Simulation summary

We ran r2SCAN+U on NaCrSi2O6 pyroxene and found that its elastic constant (C46) is -0.3 GPa.